At the r2SCAN+U+rVV10 level, cubic Fr2NaMoBr6 [Fm-3m, cubic] shows a mean Bader atomic volume of francium of 42.0 Å³, a mean Bader atomic volume of sodium of 9.2 Å³, a mean Bader atomic volume of molybdenum of 15.2 Å³ and a mean Bader atomic volume of bromine of 37.3 Å³.
According to DFT (r2SCAN), orthorhombic Ni2Au2In [Imma, orthorhombic] has a density of states at the Fermi level of 0.48 per eV per atom.
At the r2SCAN+rVV10 shifted to the HSE06 gap level, monoclinic PbSeCl [C2/m, monoclinic] shows a 589 nm index of refraction with vibration direction nearly normal to (001) of 2.73, a refractive index along the b axis at 589 nm of 3.03 and a refractive index at 589 nm in a direction 8° from the a axis of 3.14.
At the r2SCAN+rVV10 level, trigonal Mg2Ga2Se5 [P-3m1, trigonal] shows a hydrostatic pressure coefficient of the energy gap of 62.1 meV/GPa, a calculated volume deformation potential of the band gap aV of -2.36 eV, a calculated rate of change of the minimum vertical gap with the natural logarithm of volume of -2.36 eV and a K of 38.0 GPa.
At the DFT (r2SCAN) level, usovite (Ba2CaMgAl2F14) shows a valence-band separation Ev1 − Ev2 of 0.00 eV.
At the r2SCAN+rVV10 level, hexagonal FrUSe2 [P63/mmc, hexagonal] shows a volume per atom of 34 Å³ per atom.
According to DFT (r2SCAN), RuIrZn6 [Pmm2] has an average partial charge on ruthenium by Bader partitioning of -0.64 e, an average partial charge on iridium by Bader partitioning of -1.07 e and an average partial charge on zinc by Bader partitioning of 0.29 e.
At the r2SCAN shifted to the HSE06 gap level, trigonal Cs2Bi2Ga2O7 [P-3m1, trigonal] shows a direct absorption onset at α = 1 μm⁻¹ of 4.72 eV, a calculated optical absorption onset relative to Eg of 0.08 eV, a direct absorption onset at α = 10 μm⁻¹ of 4.87 eV, an absorption coefficient at 589 nm from direct transitions of 0.00 per μm and a η_max of an ideal 0.5 μm thick solar cell (direct transitions only) of 0.0 %.